Calculated properties

rMS-RPBEl predicts that a neutral Nb antisite on the Ta site (Nb<sub>Ta</sub>) in TiTa<sub>2</sub>NbC<sub>4</sub> (P4/mmm, no. 123) (relative to the pure elements, supercell of 32 atoms) (remark: doubtful: it includes the strain energy of another functional's geometry) has a defect formation energy of 0.07 eV.

LDA gives Ga substituting for Si in Ge5Si (P31m) (1 in 6) (remark: doubtful: it includes the strain energy of another functional's geometry) a substitution energy of -0.05 eV.

r²SCAN gives Ge substituting for P (next to 2 Al and 2 B) in GaAl3B2P6 (C2) (1 in 18) a net spin moment of the cell of 1 μB and a largest spin moment on one atom of 0.148 μB.

r²SCAN predicts that Mo<sub>3</sub>CoNi<sub>2</sub>Si<sub>3</sub> (Imm2, no. 44) has an energy of formation of 0.04 eV/atom.